DFT results

An In atom (bonded to 6 O at 2.11 to 2.34 Å) in In-Zn-O in the amorphous phase (In:Zn at. ratio 1:2) (non-defective cell, melt-quench realization 3) was studied in HSE06 on r2SCAN geometries (remark: such values missed their lab check, which had only other elements; a learned potential made the glass; the sign means little, as η is near 1), where its QCC C_Q for In-115 equals 173 MHz.

Within DFT-r2SCAN, an In atom (bonded to 5 O at 2.09 to 2.20 Å) in In-Zn-O in the amorphous phase (In:Zn at. ratio 5:1) (non-defective cell, melt-quench realization 3) (remark: such values missed their lab check, which had only other elements; a learned potential made the glass) is found to have a QCC C_Q for In-115 of 196 MHz and a quadrupole asymmetry parameter η of 0.65.

Within HSE06 on r2SCAN geometries, an In atom (bonded to 6 O; 2.64 Å from the defect) at interstitial H (charge -1; as a hydroxyl; nearest metals In at 2.5 Å, In at 2.6 Å, In at 2.6 Å, In at 2.7 Å and In at 3.0 Å) in amorphous In2O3 (remark: such values missed their lab check, which had only other elements; a learned potential made the glass; it may ionize in a larger cell; metals trap two of the electrons, and in HSE06 such forms are almost never as stable as charge +1; includes a lasting rearrangement of the glass) is found to have a QCC C_Q for In-115 of 214 MHz.

An In atom (bonded to 5 O; to 6 O without the defect; 1.99 Å from the defect) at an O vacancy with one H 2.9 Å away (charge -1; as H on metal; the missing O was bonded to 2 In, 1 Ga and 1 Zn; the metals nearest to the vacant site are Ga at 1.4 Å, In at 2.0 Å, In at 2.2 Å, Zn at 2.4 Å and Ga at 3.2 Å) in amorphous mixed oxide of indium, gallium and zinc in the atomic proportions 3:1:1 was studied in HSE06 on r2SCAN geometries (remark: such values missed their lab check, which had only other elements; a learned potential made the glass; the structure isn't a minimum in HSE06; it may ionize in a larger cell; metals trap two of the electrons, and in HSE06 such forms are almost never as stable as charge +1), where its QCC C_Q for In-115 equals 232 MHz.

Within LAK on r2SCAN geometries, an In atom (neighbours O at 2.03, 2.07, 2.20 and 2.21 Å; H at 1.86 Å; nearest metal Ga at 3.10 Å; 1.86 Å from the defect) at interstitial H (charge -1; as H on metal; nearest metals In at 1.9 Å, In at 2.2 Å, In at 2.7 Å, In at 2.8 Å and Ga at 2.9 Å) in amorphous mixed oxide of indium, gallium and zinc in the atomic proportions 3:2:1 (remark: such values missed their lab check, which had only other elements; a learned potential made the glass; usually not the lowest form at this charge; the sign means little, as η is near 1) is found to have a QCC C_Q for In-115 of 236 MHz and a quadrupole asymmetry parameter η of 0.94.

Within DFT-r2SCAN, an In atom (bonded to 5 O at 2.07 to 2.24 Å) in amorphous mixed oxide of indium, gallium and zinc in the atomic proportions 5:1:6 (non-defective cell, melt-quench realization 6) (remark: such values missed their lab check, which had only other elements; a learned potential made the glass) is found to have a QCC C_Q for In-115 of -151 MHz and a quadrupole asymmetry parameter η of 0.64.

Within HSE06 on r2SCAN geometries, an In atom (with a share of the trapped electrons; neighbours O at 2.16, 2.18, 2.23 and 2.28 Å; nearest metal Ga at 2.86 Å; 2.08 Å from the defect) at an O vacancy holding one H (charge -1; as H on metal; the missing O was bonded to 2 In, 1 Ga and 1 Zn; nearest metals Ga at 1.8 Å, In at 2.1 Å, In at 2.2 Å, Zn at 2.2 Å and In at 3.5 Å) in amorphous mixed oxide of indium, gallium and zinc in the atomic proportions 5:1:3 (remark: such values missed their lab check, which had only other elements; a learned potential made the glass; it may ionize in a larger cell; metals trap two of the electrons, and in HSE06 such forms are almost never as stable as charge +1; the sign means little, as η is near 1) is found to have a QCC C_Q for In-115 of -269 MHz and a quadrupole asymmetry parameter η of 0.98.

An In atom (with a share of the trapped electrons; neighbours O at 2.12, 2.13, 2.22 and 2.25 Å; nearest metal In at 2.85 Å; 1.96 Å from the defect) at an O vacancy (charge 0; the missing O was bonded to 3 In and 1 Zn; nearest metals In at 2.0 Å, In at 2.1 Å, In at 2.5 Å, Zn at 2.8 Å and In at 3.0 Å) in In-Zn-O in the amorphous phase (In:Zn at. ratio 2:1) was studied in DFT-r2SCAN (remark: such values missed their lab check, which had only other elements; a learned potential made the glass; it may ionize in a larger cell; the sign means little, as η is near 1), where its QCC C_Q for In-115 equals 171 MHz and its quadrupole asymmetry parameter η equals 0.91.

An In atom (with a share of the trapped electrons; neighbours O at 2.18, 2.24 and 2.31 Å; nearest metal Ga at 3.09 Å; 2.82 Å from the defect) at interstitial H (charge -1; as a hydroxyl; nearest metals Ga at 2.3 Å, In at 2.4 Å, In at 2.5 Å, In at 2.7 Å and In at 2.8 Å) in In-Ga-O in the amorphous phase (In:Ga at. ratio 2:1) was studied in LAK on r2SCAN geometries (remark: such values missed their lab check, which had only other elements; a learned potential made the glass; it may ionize in a larger cell; metals trap two of the electrons, and in HSE06 such forms are almost never as stable as charge +1), where its QCC C_Q for In-115 equals -328 MHz and its quadrupole asymmetry parameter η equals 0.33.

Within DFT-r2SCAN, an In atom (bonded to 5 O; 2.77 Å from the defect) at interstitial H (charge -1; as a hydroxyl; nearest metals In at 2.5 Å, In at 2.6 Å, In at 2.8 Å, In at 3.0 Å and In at 3.3 Å) in amorphous In-Ga oxide (In:Ga = 3:1) (remark: such values missed their lab check, which had only other elements; a learned potential made the glass; it may ionize in a larger cell; metals trap two of the electrons, and in HSE06 such forms are almost never as stable as charge +1) is found to have a QCC C_Q for In-115 of -251 MHz and a quadrupole asymmetry parameter η of 0.42.

Within DFT-r2SCAN, an In atom (bonded to 5 O; 2.84 Å from the defect) at an O vacancy (charge 0; the missing O was bonded to 2 In, 1 Ga and 1 Zn; nearest metals In at 1.9 Å, Ga at 2.2 Å, Zn at 2.4 Å, In at 2.8 Å and Ga at 3.5 Å) in amorphous mixed oxide of indium, gallium and zinc in the atomic proportions 2:3:1 (remark: such values missed their lab check, which had only other elements; a learned potential made the glass) is found to have a QCC C_Q for In-115 of 187 MHz and a quadrupole asymmetry parameter η of 0.34.

Within DFT-r2SCAN, an In atom (bonded to 5 O; 2.05 Å from the defect) at an O vacancy (charge 0; the missing O was bonded to 2 In and 1 Ga; nearest metals Ga at 1.4 Å, In at 2.0 Å, In at 2.0 Å, Ga at 3.1 Å and Zn at 3.1 Å) in amorphous InGaZnO4 of low density (4.75 g/cm³) (remark: such values missed their lab check, which had only other elements; a learned potential made the glass) is found to have a QCC C_Q for In-115 of 206 MHz and a quadrupole asymmetry parameter η of 0.84.

An In atom (bonded to 4 O; to 5 O without the defect; 3.34 Å from the defect) at an O vacancy (charge +2; the missing O was bonded to 2 In and 1 Zn; nearest metals In at 2.4 Å, Zn at 2.5 Å, In at 2.6 Å, In at 3.3 Å and In at 3.6 Å) in amorphous In-Ga-Zn oxide (In:Ga:Zn = 10:1:1) was studied in DFT-r2SCAN (remark: such values missed their lab check, which had only other elements; a learned potential made the glass; the structure isn't a minimum in HSE06; includes a lasting rearrangement of the glass), where its QCC C_Q for In-115 equals 202 MHz and its quadrupole asymmetry parameter η equals 0.69.

An In atom (bonded to 5 O and 1 H; to 6 O without the defect; 1.99 Å from the defect) at an O vacancy holding two H (charge +2; as one H on metal and a hydroxyl; the missing O was bonded to 3 In; nearest metals In at 1.9 Å, In at 2.3 Å, In at 2.7 Å, Zn at 3.3 Å and Zn at 3.4 Å) in amorphous In-Zn oxide (In:Zn = 1:1) was studied in DFT-r2SCAN (remark: such values missed their lab check, which had only other elements; a learned potential made the glass; includes a lasting rearrangement of the glass; the sign means little, as η is near 1), where its QCC C_Q for In-115 equals 110 MHz and its quadrupole asymmetry parameter η equals 0.94.

Within DFT-r2SCAN, an In atom (bonded to 4 O and 1 H; to 5 O without the defect; 2.21 Å from the defect) at an O vacancy holding two H (charge +2; as one H on metal and a hydroxyl; the missing O was bonded to 1 In, 1 Ga and 2 Zn; nearest metals Zn at 2.0 Å, Zn at 2.0 Å, In at 2.2 Å, Ga at 2.4 Å and Zn at 3.4 Å) in amorphous In-Ga-Zn oxide (In:Ga:Zn = 1:1:2) (remark: such values missed their lab check, which had only other elements; a learned potential made the glass) is found to have a QCC C_Q for In-115 of 233 MHz and a quadrupole asymmetry parameter η of 0.18.

Within LAK on r2SCAN geometries, an In atom (bonded to 6 O; 2.90 Å from the defect) at an O vacancy holding two H (charge +2; as one H on metal and a hydroxyl; the missing O was bonded to 3 Ga; nearest metals Ga at 1.8 Å, Ga at 2.3 Å, Ga at 2.7 Å, Ga at 3.0 Å and Ga at 3.0 Å) in In-Ga-O in the amorphous phase (In:Ga at. ratio 1:2) (remark: such values missed their lab check, which had only other elements; a learned potential made the glass) is found to have a QCC C_Q for In-115 of -229 MHz.

An In atom (bonded to 5 O and 1 H; to 6 O without the defect; 1.96 Å from the defect) at an O vacancy holding one H (charge +1; as H on metal; the missing O was bonded to 1 In, 1 Ga and 1 Zn; nearest metals Zn at 1.9 Å, In at 2.2 Å, In at 3.0 Å, Zn at 3.1 Å and Zn at 3.1 Å) in amorphous mixed oxide of indium, gallium and zinc in the atomic proportions 2:1:3 was studied in LAK on r2SCAN geometries (remark: such values missed their lab check, which had only other elements; a learned potential made the glass; includes a lasting rearrangement of the glass), where its QCC C_Q for In-115 equals -260 MHz.

An In atom (with a share of the trapped electrons; neighbours O at 2.10, 2.12, 2.21 and 2.25 Å; H at 2.35 Å; nearest metal In at 2.99 Å; 1.93 Å from the defect) at an O vacancy with one H 2.5 Å away (charge -1; as H on metal; the missing O was bonded to 4 In; the metals nearest to the vacant site are In at 1.9 Å, In at 2.0 Å, In at 2.0 Å, In at 2.4 Å and In at 3.7 Å) in amorphous mixed oxide of indium, gallium and zinc in the atomic proportions 4:1:1 was studied in DFT-r2SCAN (remark: such values missed their lab check, which had only other elements; a learned potential made the glass; the structure isn't a minimum in HSE06; it may ionize in a larger cell; metals trap two of the electrons, and in HSE06 such forms are almost never as stable as charge +1; includes a lasting rearrangement of the glass), where its QCC C_Q for In-115 equals -211 MHz and its quadrupole asymmetry parameter η equals 0.52.

An In atom (bonded to 5 O; to 6 O without the defect; 2.85 Å from the defect) at interstitial H (charge -1; as a hydroxyl; nearest metals In at 2.4 Å, Ga at 2.5 Å, In at 2.8 Å, In at 2.8 Å and In at 3.2 Å) in amorphous In-Ga-Zn oxide (In:Ga:Zn = 2:1:1) was studied in DFT-r2SCAN (remark: such values missed their lab check, which had only other elements; a learned potential made the glass; it may ionize in a larger cell; metals trap two of the electrons, and in HSE06 such forms are almost never as stable as charge +1; includes a lasting rearrangement of the glass), where its QCC C_Q for In-115 equals -266 MHz and its quadrupole asymmetry parameter η equals 0.87.

An In atom (bonded to 5 O and 1 H; to 5 O without the defect; 1.95 Å from the defect) at an O vacancy holding one H (charge -1; as H on metal; the missing O was bonded to 1 In and 2 Ga; nearest metals Ga at 1.9 Å, In at 2.0 Å, Ga at 2.5 Å, Zn at 2.7 Å and In at 3.1 Å) in amorphous mixed oxide of indium, gallium and zinc in the atomic proportions 1:2:1 was studied in HSE06 on r2SCAN geometries (remark: such values missed their lab check, which had only other elements; a learned potential made the glass; metals trap two of the electrons, and in HSE06 such forms are almost never as stable as charge +1; includes a lasting rearrangement of the glass), where its QCC C_Q for In-115 equals -258 MHz.

An In atom (bonded to 4 O at 2.05 to 2.13 Å) in In-Ga-O in the amorphous phase (In:Ga at. ratio 1:1) (non-defective cell, melt-quench realization 5) was studied in DFT-r2SCAN (remark: such values missed their lab check, which had only other elements; a learned potential made the glass), where its QCC C_Q for In-115 equals 226 MHz and its quadrupole asymmetry parameter η equals 0.85.

Within LAK on r2SCAN geometries, an In atom (bonded to 5 O; to 4 O without the defect; 2.92 Å from the defect) at interstitial H (charge -1; as a hydroxyl; nearest metals Ga at 2.3 Å, Zn at 2.4 Å, In at 2.9 Å, Zn at 3.1 Å and In at 3.3 Å) in amorphous mixed oxide of indium, gallium and zinc in the atomic proportions 2:1:2 (remark: such values missed their lab check, which had only other elements; a learned potential made the glass; the structure isn't a minimum in HSE06; metals trap two of the electrons, and in HSE06 such forms are almost never as stable as charge +1; includes a lasting rearrangement of the glass; the sign means little, as η is near 1) is found to have a QCC C_Q for In-115 of -289 MHz.

An In atom (bonded to 5 O; 2.78 Å from the defect) at interstitial H (charge +1; as a hydroxyl; nearest metals Zn at 2.5 Å, Zn at 2.5 Å, In at 2.6 Å, In at 2.7 Å and In at 2.8 Å) in amorphous In-Ga-Zn oxide (In:Ga:Zn = 1:3:2) was studied in LAK on r2SCAN geometries (remark: such values missed their lab check, which had only other elements; a learned potential made the glass), where its QCC C_Q for In-115 equals 213 MHz.

Within DFT-r2SCAN, an In atom (bonded to 5 O; 3.34 Å from the defect) at an O vacancy (charge +2; the missing O was bonded to 1 In and 3 Zn; nearest metals Zn at 1.7 Å, Zn at 1.9 Å, Zn at 2.5 Å, In at 2.7 Å and Zn at 3.3 Å) in In-Zn-O in the amorphous phase (In:Zn at. ratio 1:5) (remark: such values missed their lab check, which had only other elements; a learned potential made the glass; includes a lasting rearrangement of the glass) is found to have a QCC C_Q for In-115 of 135 MHz and a quadrupole asymmetry parameter η of 0.72.